Calculated properties

Q: What does PBEsol give for the band of the antisymmetric C-H stretch of CH2 bonded to two C (one mode per cell) at the reacting site after the step Ru(chd)(CO)3 → Ru(chd)(CO)2* + CO (chd = 1,3-cyclohexadiene) on SiO2(101) (α-cristobalite, 4.9 single silanols/nm²) (1.6 nm² cell) (remark: not checked against measurements; the product may have lower forms)?
A: The infrared intensity (per cell, field normal to the surface) is 1.4 km/mol.